With r2SCAN+rVV10 with HSE06 band edges, we obtain for trigonal hafnium disulfide (0001) with a monoclinic strontium metasilicate (10-1) overlayer a valence-band edge of SrSiO3 above that of HfS2 of -2.02 eV and a conduction-band edge of SrSiO3 above that of HfS2 of 2.59 eV.
With r2SCAN+rVV10 with HSE06 band edges, we obtain for PbFCl-type neodymium oxychloride (001) with a cubic sodium fluoride (100) overlayer (remark: 4f levels left out) a valence-band edge of NaF above that of NdOCl of -0.35 eV and a conduction-band edge of NaF above that of NdOCl of 2.55 eV.
Calculations on tetragonal AlGaAs2 (100) [zincblende (110)] with a cubic germanium (110) overlayer with r2SCAN+rVV10 with dielectric-dependent hybrid r2SCAN band edges (remark: not checked against measurements) yield a valence-band edge of Ge above that of AlGaAs2 of 1.02 eV and a conduction-band edge of Ge above that of AlGaAs2 of -0.22 eV.
With r2SCAN+rVV10 with HSE06 band edges, we obtain for cubic gallium arsenide (110) with a tetragonal Cs2HgO2 (110) overlayer a valence-band edge of Cs2HgO2 above that of GaAs of -1.35 eV and a conduction-band edge of Cs2HgO2 above that of GaAs of 0.75 eV.
With r2SCAN+rVV10 with HSE06 band edges, we obtain for orthorhombic barium titanate (100) with an orthorhombic LaAsTe (001) overlayer a valence-band edge of LaAsTe above that of BaTiO3 of 3.34 eV and a conduction-band edge of LaAsTe above that of BaTiO3 of 0.28 eV.
Calculations on tetragonal AlInAs2 (112) [zincblende (110)] with a cubic aluminum arsenide (110) overlayer with hybrid DFT (HSE06) (remark: not checked against measurements) yield a valence-band edge of AlAs above that of AlInAs2 of -0.48 eV and a conduction-band edge of AlAs above that of AlInAs2 of 0.08 eV.
With r2SCAN+rVV10 with HSE06 band edges, we obtain for tetragonal silver tetrafluoroaurate (100) with a PbFCl-type NdSF (001) overlayer (remark: 4f levels left out) a valence-band edge of NdSF above that of AgAuF4 of 0.16 eV and a conduction-band edge of NdSF above that of AgAuF4 of -0.08 eV.
Calculations on Fm-3m ScN(100) on R-3m KNdTe2(10-14) with r2SCAN+rVV10 with HSE06 band edges (remark: 4f levels left out) yield a valence-band edge of ScN above that of KNdTe2 of -0.20 eV and a conduction-band edge of ScN above that of KNdTe2 of -0.87 eV.